DFT results

1. α-cristobalite SiO$_{2}$(101) surface with 4.9 single silanol groups per nm², Si atom (in C4H11O2Si; bonded to H and 2 O, and to O of the surface) of the adsorbed product of the step O-Si(OEt)3* → O-SiH(OEt)2* + MeCH=O (earlier: Si(OEt)4 binds at O-H and loses OEt as EtOH), coverage 0.61 per nm²: r2SCAN ΔSCF on r2SCAN+rVV10 geometries (remark: not checked against measurements; the product may have lower forms) core-level Si 2p3/2 binding-energy shift (relative to Si bonded to 4 O in gaseous Si(OEt)4) 0.73 eV, initial-state part of the Si 2p3/2 shift (relative to Si bonded to 4 O in gaseous Si(OEt)4) 1.28 eV, final-state (screening) part of the Si 2p3/2 shift (relative to Si bonded to 4 O in gaseous Si(OEt)4) -0.55 eV